DFT results

With PBE, we obtain for La2HfTiO7 (Imma) (remark: doubtful) a directionally averaged hole effective mass (harmonic mean) of 0.682 m_e.
Calculations on a (001)-oriented surface of Ni₂Ge (Pnma, no. 62) (7.3 Å slab) with PBE yield a density of states N(E) averaged over approximately EF ± 0.2 eV of 0.612 states/eV per atom.
With r2SCAN, we obtain for As substituting for Se (As(Se)) (site 2 of 3) in Pd₂Se₃S (Pc, no. 7) (16.7% As doping) a density of states N(E) averaged over approximately EF ± 0.4 eV of 0.508 states/eV per atom.
With PBE, we obtain for N substituting for C (N(C)) (site 5 of 5) in SnSi₄C₅ (R3m, no. 160) (1 of 15 replaced) a cell length a of 3.190 angstrom, a c-axis lattice parameter of 39.31 angstrom, a mean dopant-site bond length (CN = 4) of 1.956 angstrom and an atomic volume change ΔΩ/Ω0 of -0.488 %.
Calculations on a (10-10)-oriented surface of AlGaN₂ (R-3m, no. 166) (4.3 Å slab) with PBE yield an IP of 3.90 eV.
Calculations on a (0001)-oriented surface of C40 CrSi₂ (8.5 Å slab) with MACE-MPA-0 (machine-learned potential) yield a specific surface energy of 1.64 J m⁻².
Calculations on In4AlP4Sb (I-4) with PBEsol+D3 yield an E_f of -0.23 eV atom⁻¹.
With PBEsol, we obtain for Ga substituting for Al (Ga(Al)) in In₃Al₃SbP₂As₃ (P31m, no. 157) (1 of 9 replaced) a substitution energy E_sub of 0.30 eV.
With r²SCAN+D4, we obtain for a neutral Al vacancy (V(Al)) (site 3 of 4) in BAlSbAs (P1, no. 1) (48 atoms per supercell) a computed gap between the highest occupied and lowest unoccupied levels of 0.000 eV.
Calculations on the (10-10) surface of GaAl (R-3m) (5.0 Å film) with RPBE (remark: doubtful: it includes the strain energy of another functional's geometry) yield a specific surface energy of 0.46 J m⁻².
With SCAN, we obtain for a (11-20)-oriented surface of α-Mg₃Bi₂ (P-3m1, no. 164) (7.1 Å slab) (remark: doubtful: it includes the strain energy of another functional's geometry) a specific surface energy of 0.58 J m⁻².
With r²SCAN+rVV10, we obtain for a neutral N vacancy (V(N)) (site 1 of 4) in HfTiN₂ (P2/m, no. 10) (24 atoms per supercell) a density of states N(E) averaged over approximately EF ± 0.4 eV of 0.418 states/eV per atom.